Simulation summary

compound & space group & case & theory & remark & result \\
\hline
Sr₄Nb₂O₉ & P6₃/m, No. 176 & Nb 3d core electrons, reference: niobium, in space group 229 & r2SCAN & - & binding energy from the valence band top 204.44 eV; binding energy shift 2.14 eV; initial state part of the shift 0.02 eV; screening part of the shift 2.12 eV \\
CoV2S4 & C2/m & - & r2SCAN & may be too low, without LO-TO splitting & highest phonon frequency 399 cm-1 \\
thallium selenoiodide & P4/mnc, No. 128 & - & r2SCAN+rVV10 & - & highest phonon frequency 144 cm-1; highest longitudinal phonon frequency at gamma 141 cm-1; mean phonon frequency 56 cm-1; Debye temperature of the mean phonon frequency 107 K; widest phonon gap 22 cm-1; zero point energy 10.4 meV/atom \\
thallium bismuth telluride & R3̄m, No. 166 & - & r2SCAN+rVV10 & - & rms displacement at 298 K (Tl, c) 0.148 Å; rms displacement at 298 K (Tl, perpendicular to c) 0.153 Å; rms displacement at 298 K (Bi, c) 0.130 Å; rms displacement at 298 K (Bi, perpendicular to c) 0.115 Å; rms displacement at 298 K (Te, c) 0.111 Å; rms displacement at 298 K (Te, perpendicular to c) 0.104 Å \\